Compound & Space group & System & Functional & Remark & Lowest optical-branch frequency at the BZ center (negative for an imaginary mode) [cm⁻¹] \\
\hline
TeSe$_{2}$ & C2 & -1.6% [010] uniaxial strain & optB86b-vdW & doubtful: it relaxed to a cell whose proportions differ from the given one's by over 8% & 89.01 \\
Mg$_{2}$Cu$_{3}$Si & R$\bar{3}$m & - & DFT-PBEsol & - & 104.6 \\